Simulation summary

1. ordered Ta$_{0.25}$Nb$_{0.75}$W in I4mm, No. 107: PBEsol theoretical energy band gap 0.00 eV
2. Mg$_{2}$SiO$_{4}$ in P$\bar{3}$m1, No. 164, B$_{\mathrm{Si}}$ defect, 1 of 6 replaced: PBEsol total spin magnetic moment of the cell 1 μ_B, max. atomic spin moment m$_{s}$ 0.226 μ_B